[HSE06 hybrid DFT] SnGa3Ir4Ca2 in P-4m2, neutral iridium vacancy (site 1 of 3), 30-atom cell, from the pure elements (remark: doubtful: it includes the strain energy of another functional's geometry): defect formation energy = 1.31 eV
[r2SCAN+rVV10] Ba8Pt3Pd2 in C2/m, neutral Pt vacancy (site 1 of 2), 26-atom cell, from the pure elements: defect formation energy = 1.21 eV